Computed values

Q: What does TASK give for interstitial O near the a-HfO2/a-In2O3 interface (0.0 Å into amorphous HfO2 from interface 1, bonded to 1 Hf + 2 O at charge +2 and to 2 Hf + 1 In at charge -2) (remark: one site in one model; one charge is only metastable; not converged with the cell's size; the same calculation in HSE06 missed its lab check)?
A: The (+2/+1) charge transition level above the VBM of amorphous In2O3 is -0.23 eV.